Calculated properties

DFT-PBEsol gives fcc titanium a D(E) averaged from about 0.4 eV below to about 0.4 eV above E$_F$ of 1.631 states/eV per atom.